* α-cristobalite SiO2(101) with 4.9 single silanols per nm², N atom (in C6H19HfInN3O2; bonded to 2 C and Hf; one of 2 alike) of the adsorbed product of the step In-O-H* + Hf(NMe2)4 → In-O-Hf(NMe2)3* + HNMe2 (earlier: InMe3 binds at O-H and loses Me as CH4, then H2O replaces the grafted group's Me with OH, releasing CH4 (twice)), coverage 0.61 per nm²: r2SCAN ΔSCF on r2SCAN+rVV10 geometries (remark: not checked against measurements; the product may have lower forms) N 1s binding energy minus that of N bonded to 2 C and one Hf in Hf(NMe2)4 gas 0.74 eV, initial-state (IS) shift of the N 1s core-electron binding energy from that of N attached to 2 C and Hf in gaseous Hf[N(CH₃)₂]₄ 1.34 eV, core-hole screening contribution to the N 1s core-level shift with respect to N bound to 2 C and Hf in gas-phase TDMAH -0.60 eV